Simulation summary

At the r2SCAN level, a neutral missing Ir atom (VIr) (site 1 of 3) in Ir-In compound Ir$_{5}$In$_{3}$ [#65] (32-atom cell) shows a mean outward shift of the defect site's first shell of neighbours of 0.161 Å and a largest shift of a host atom of 0.831 Å. According to r2SCAN, a neutral missing Ni atom (VNi) (next to 8 Fe and 4 Pt) in Fe-Co-Pt-Ni compound Fe$_{3}$CoPt$_{2}$Ni$_{2}$ [#47] (32-atom cell) has a mean outward shift of the defect site's first shell of neighbours of -0.005 Å and a largest shift of a host atom of 0.088 Å. According to r2SCAN, neutral antisite Ag on the Ca sublattice (AgCa) (20-fold site) in Ca-Ag-Zn compound Ca$_{3}$Ag$_{7}$Zn$_{2}$ [#12] (36-atom cell) has a mean outward shift of the defect site's first shell of neighbours of -0.087 Å and a largest shift of a host atom of 0.418 Å. At the PBEsol level, a neutral missing In atom (VIn) (next to 3 Bi and 9 In) in In-Bi compound In$_{5}$Bi [#155] (24-atom cell) shows a mean outward shift of the defect site's first shell of neighbours of -0.074 Å and a largest shift of a host atom of 0.250 Å. At the r2SCAN level, a neutral missing Al atom (VAl) (next to 3 Al, 4 Pt and 3 Ru) in Ru-Pt-Ni-Al compound Ru$_{3}$Pt$_{4}$NiAl$_{4}$ [#8] (36-atom cell) shows a mean outward shift of the defect site's first shell of neighbours of -0.124 Å and a largest shift of a host atom of 0.574 Å. At the r2SCAN level, a neutral missing Sb atom (VSb) (site 2 of 2) in La$_{5}$PSb$_{4}$ [#139] (30-atom cell) shows a mean outward shift of the defect site's first shell of neighbours of 0.056 Å and a largest shift of a host atom of 0.142 Å. According to r2SCAN, a neutral missing Ti atom (VTi) (next to 3 C) in Ti$_{3}$CAsN [#164] (48-atom cell) has a mean outward shift of the defect site's first shell of neighbours of 0.086 Å and a largest shift of a host atom of 0.086 Å. According to r2SCAN, a neutral Ca vacancy (8-fold site) in Ca3YPt4 [I4/mmm] (32-atom cell) has a mean outward shift of the defect site's first shell of neighbours of -0.263 Å and a largest shift of a host atom of 0.264 Å.